We ran DFT-r2SCAN on Cr2Ni9Pd (P4/mmm, no. 123) and found that its Cr 3d orbital occupancy per atom is 5.1, its chromium 3d band centre (filled states only, Fermi level at zero) is -2.43 eV, its Ni 3d orbital occupancy per atom is 8.8, its nickel 3d band centre (filled states only, Fermi level at zero) is -2.18 eV, its Pd 4d orbital occupancy per atom is 9.3 and its palladium 4d band centre (filled states only, Fermi level at zero) is -3.66 eV.